Task: estimate the PBEsol result for B2 PdCu [Pm-3m] (remark: doubtful: the average over energy may be far from the value at the Fermi level itself, and can even change the other way).
Answer: DOS within ~0.2 eV of EF 1.032 states/eV per atom

Task: estimate the LAK result for HgCsBrCl₂ [P2₁/m, no. 11] (remark: doubtful: it includes the strain energy of another functional's geometry).
Answer: ΔHf -1.4 eV/atom

Task: estimate the MACE-MPA-0 (machine-learned potential) result for Pd₃Ir₃Ge₂Si [Amm2, no. 38].
Answer: ΔHf -0.3 eV/atom

Q: What does BEEF-vdW give for In₂CoSc₃ [P4/mmm, no. 123]?
A: The cell volume per atom is 20 Å^3/atom.

Task: estimate the PBEsol+D3(BJ) result for ZnNaRbS₂ [C2/c, no. 15] (remark: doubtful: it includes the strain energy of another functional's geometry).
Answer: ΔHf -1.2 eV/atom

Task: estimate the r²SCAN result for Ba2CaTa2O8 [R-3m].
Answer: ΔHf -3.2 eV/atom

Q: What does HISS give for AuV [P4/mmm, no. 123]?
A: The DOS within ~0.4 eV of EF is 0.493 states/eV per atom and the Γ-point frequency of the computational cell's topmost phonon branch is 250.6 cm^-1.

Q: What does GAM give for MgO2 [Pa-3] (-4.5% biaxial strain in the (001) plane)?
A: The lowest ω_opt(Γ) (< 0 if imaginary) is 213.9 cm^-1.

Q: What does r2SCAN+rVV10 give for PbAg₂BeSe₄ [I4̄, no. 82]?
A: The cell volume per atom is 25 Å^3/atom.

Q: What does B3LYP give for ZrSnSi₂O₇ [C2, no. 5]?
A: The computed Eg^dir is 4.697 eV.

Task: estimate the r²SCAN result for ordered HgS₀.₅Se₀.₂₅Te₀.₂₅ [P3m1, no. 156] (remark: without LO-TO splitting).
Answer: ω_max(Γ) 268 cm^-1

Q: What does HSE06 give for Ba2SrPbS4 [P2/m] (on the lattice of Ba2SrPbSe4)?
A: The computed Eg^dir is 3.170 eV.

Q: What does PBEsol give for AlGaNiRu [Pmmm, no. 47]?
A: The Poisson's ratio (Voigt–Reuss–Hill average) is 0.289, the aggregate compressional wave velocity VP is 6.277 km/s, the isotropic aggregate VS is 3.420 km/s and the θD^el is 488.7 K.

Q: What does rigid-ion Morse (force field) give for LiNbO3-type SnZnO₃ [R3c, no. 161] (+3% (112̄0) biaxial strain)?
A: The E(ε) − E(0) is 19.50 meV atom⁻¹ and the average of the two in-plane principal stresses (tension taken as positive) is 9.023 GPa.

Task: estimate the HSE06 result for CoIr3Sb4S4 [R3].
Answer: cell volume per atom 18 Å^3/atom

Q: What does r²SCAN give for ordered Cd₀.₈Mg₀.₂Te [I4̄m2, no. 119]?
A: The ε(0) is 10.